At the TM level, hexagonal W6GeSi2 [P-62m, hexagonal] shows a cell volume per atom of 14.8 Å3/atom.

According to r2SCAN+D3(BJ), Ca2LaN2 [R-3m] has a cell volume per atom of 21.9 Å3/atom.